{"formula": "K₄BiPu₃Se₈", "sg": "R-3m", "xc": "r²SCAN+rVV10", "principal EFG component V_zz at the Bi site [×10²¹ V/m²]": -8.82, "η_Q(Bi)": 0.00, "magnitude of C_Q(Bi) [MHz]": 90.0, "highest Bi NQR frequency [MHz]": 15.0}
{"formula": "LaWFe₁₁", "sg": "Imm2", "xc": "DFT-r2SCAN", "cell volume per atom [Å^3/atom]": 13.8}
{"formula": "Sc₃Ni₂", "sg": "P-3m1", "xc": "DFT-r2SCAN", "⟨V_Bader⟩(Sc) [Å³]": 12.8, "⟨V_Bader⟩(Ni) [Å³]": 26.4}
{"formula": "NaZn4Sb3", "sg": "P63/mmc", "xc": "DFT-r2SCAN", "n(Zn 3d) per atom summed over filled states": 10, "mean energy of the filled zinc 3d states measured from the Fermi level [eV]": -7.91, "n(Sb 5s) per atom summed over filled states": 1.8, "mean energy of the filled antimony 5s states measured from the Fermi level [eV]": -9.76, "n(Sb 5p) per atom summed over filled states": 4.5, "mean energy of the filled antimony 5p states measured from the Fermi level [eV]": -2.94}
{"formula": "LuIn₂Sn", "sg": "P4/mmm", "xc": "DFT-r2SCAN", "smallest indium–indium separation d_min [Å]": 3.18, "d_NN(Lu–Sn) [Å]": 3.18}
{"formula": "MnP-type IrSi", "sg": "Pnma", "xc": "DFT-r2SCAN", "CIELAB lightness L*": 67, "color coordinate a*": 1, "b* coordinate in CIELAB colour space": -6, "chroma C*": 6}
{"formula": "CsKCl₂F₂", "sg": "I4mm", "xc": "DFT-HSE06", "calculated E_g^dir [eV]": 4.60, "calculated electronic band gap E_g with SOC included [eV]": 4.48}
{"formula": "Sr₃BiAlO₆", "sg": "P2₁/c", "xc": "DFT-r2SCAN", "magnitude of C_Q(Al) [MHz]": 10.7, "highest Al NQR frequency [MHz]": 3.18}
{"formula": "Na₂HgIn₃", "sg": "Pmm2", "xc": "DFT-r2SCAN", "n(Hg 5d) per atom summed over filled states": 9.9, "mean energy of the filled mercury 5d states measured from the Fermi level [eV]": -7.68, "n(In 5s) per atom summed over filled states": 1.3, "mean energy of the filled indium 5s states measured from the Fermi level [eV]": -5.47, "n(In 5p) per atom summed over filled states": 2.3, "mean energy of the filled indium 5p states measured from the Fermi level [eV]": -2.50}
{"formula": "ScCo", "sg": "Cmcm", "xc": "DFT-r2SCAN", "average local spin moment of cobalt inside atom-centered spheres [μB]": 1.33}
{"formula": "Li₇N₂Cl", "sg": "R-3m", "xc": "DFT-r2SCAN", "effective mass of conduction electrons within the a–b plane [m_e]": 0.50, "m_e* along c [m_e]": 0.39}
{"formula": "CaCo(SeO₄)₂", "sg": "R-3", "xc": "DFT-HSE06", "calculated E_g^dir [eV]": 4.47}